Simulation summary

Compound	Symmetry	Case	experiment	Theory	Result
hexagonal BeWN₂	P6₃/mmc	-	-	r2SCAN	net magnetization 0.00 μB/atom
hexagonal uranium trioxide	P6/mmm	-	UO3 (orthorhombic): formation enthalpy -1263.6 kJ/mol, or -3.2741 eV/atom	r2SCAN	enthalpy of formation -3.20 eV per atom
orthorhombic LiSn₂N₃	Cmc2₁	-	-	r2SCAN	hydrogenic donor binding energy 25.06 meV; effective donor Bohr radius a_D 26.4 Å; ε_static (point-charge screening) 10.9
TlBO3	C2/c	-	-	r2SCAN+rVV10	cell volume per atom 10.8 Å³ per atom
CdI2-type titanium ditelluride	-	-	-	r2SCAN+D4	net magnetization 0.00 μB/atom
tetragonal SrSiAs₂	I-42d	-	-	r2SCAN	enthalpy of formation -0.75 eV per atom
CaRu2As2	I4/mmm	(001) surface	-	r2SCAN+rVV10	work function 2.08 eV
monoclinic BaGeCl₄	C2/c	-	-	vdW-DF-cx	net magnetization 0.00 μB/atom